In the lab, Sn (I41/amd) shows a mean surface energy of 0.685 J/m² (solid-vapour, at the melting point). At the PET-MAD-S 1.6 (machine-learned potential) level, bct tin(101) (space group I4/mmm) (15.4 Å thick) shows a surface energy σ of 0.36 J/m^2.
At the SCAN+rVV10 level, a neutral Si antisite on the Ni site ($\mathrm{Si_{Ni}}$) in NiRuTa$_{2}$Si$_{2}$ (space group R3m) (24-atom supercell, referenced to the pure elements) (remark: doubtful: it includes the strain energy of another functional's geometry) shows a formation energy of 4.10 eV.
At the PET-OMat-S (machine-learned potential) level, RhLa$_{2}$Se(11$\bar{2}$0) (space group R$\bar{3}$m) (6.2 Å thick) shows a surface energy σ of 0.87 J/m^2.
At the PET-OMAD-S (machine-learned potential) level, a neutral Si vacancy defect ($\mathrm{v_{Si}}$) in Ti$_{5}$Si (space group R32) (24-atom supercell, Ti-rich conditions) shows a formation energy of 2.04 eV.